Formula & Space group & Case & Theory & Remark & Formation enthalpy [eV per atom] \\
\hline
VSiC2 & P63mc & - & PET-MAD-S 1.6 (machine-learned potential) & - & -0.06 \\
CuAgIn$_{5}$Sn & P4mm & superlattice with a 1 + 1 repeat & PBEsol & - & 0.02 \\
ZnCdSeTe & P3m1 & 4 + 4 superlattice & PBEsol & - & -0.46 \\
chalcopyrite AgAlS$_{2}$ & - & - & PET-OMAD-S (machine-learned potential) & - & -0.76 \\
Sc2InGaAl2N6 & P4mm & 1/1 SL & PBE & doubtful: it includes the strain energy of another functional's geometry & -0.86 \\
ordered PdSi$_{0.5}$Ge$_{0.5}$ & Pmc2$_{1}$ & superlattice with a 1 + 1 repeat & r²SCAN & - & -0.46 \\
PtPdSi & I-4m2 & - & WC & - & -0.67 \\
Ca$_{3}$La$_{3}$Pb$_{2}$ & R-3m & superlattice with a 2 + 2 repeat & PET-MAD-S 1.6 (machine-learned potential) & - & -0.45 \\
SnGeTeSe & Cm & superlattice with a 2 + 2 repeat & PBE & - & -0.24 \\
HfTiSiGe & Pm & - & PBEsol & - & -0.78 \\
Sc$_{2}$PBi & R-3m & - & PBE & - & -1.11 \\
W$_{4}$S$_{4}$Se$_{3}$Te & Pm & - & r2SCAN+D3(BJ) & - & -0.71 \\
FeNiB$_{2}$ & Pmc2$_{1}$ & - & PBE & doubtful: it includes the strain energy of another functional's geometry & -0.31 \\
Zn4TeSSe2 & P3m1 & 3 + 3 superlattice & LDA & - & -0.62 \\
Ti$_{2}$V$_{2}$Si$_{3}$Pd & Pmmm & - & optB86b-vdW & doubtful: it includes the strain energy of another functional's geometry & -0.47 \\
Cs$_{2}$CdPbBr$_{3}$Cl$_{3}$ & R3m & superlattice with a 1 + 1 repeat & PET-OMAD-S (machine-learned potential) & - & -1.46 \\
AlGaB$_{4}$N$_{6}$ & Pm & superlattice with a 2 + 2 repeat & MACE-MPA-0 (machine-learned potential) & - & -0.80 \\
TaWSiGe & Pmm2 & superlattice with a 1 + 1 repeat & PBE & - & -0.06 \\
Zr$_{2}$Ta$_{2}$C$_{2}$PN & P4/mmm & superlattice with a 1 + 1 repeat & MACE-MPA-0 (machine-learned potential) & - & -0.83 \\
Ga$_{3}$SbPAs & Pm & superlattice with a 2 + 2 repeat & PBEsol & - & -0.24 \\
ThPS & P4/nmm & - & MACE-MPA-0 (machine-learned potential) & - & -1.56 \\
SnC & P6$_{3}$mc & - & MACE-MPA-0 (machine-learned potential) & - & 0.74 \\
Mg$_{3}$Zn$_{3}$S$_{4}$Se$_{2}$ & R3 & superlattice with a 2 + 2 repeat & PBEsol & - & -1.03 \\
InGaB$_{2}$P$_{2}$Sb$_{2}$ & P3m1 & superlattice with a 1 + 1 repeat & PET-MAD-S 1.6 (machine-learned potential) & - & -0.03 \\
Ta$_{6}$SnSb & Pm-3 & superlattice with a 1 + 1 repeat & SCAN & doubtful: it includes the strain energy of another functional's geometry & -0.13 \\
NbWGeSi$_{3}$ & Cm & - & PBEsol & - & -0.43 \\
GaSe & - & sheet & LDA & doubtful: it includes the strain energy of another functional's geometry & -0.50 \\
IrCu$_{3}$ & R-3m & - & PBE & - & 0.06 \\
Sc2In & P63/mmc & - & LAK & doubtful: it includes the strain energy of another functional's geometry & -0.41 \\
zinc-blende SiGe & F-43m & - & PBE & - & 0.03 \\
α2-Ti$_{3}$Ga & - & - & PBEsol & - & -0.36 \\
ZrNbCN & Pmm2 & superlattice with a 4 + 4 repeat & WC & doubtful: it includes the strain energy of another functional's geometry & -1.31 \\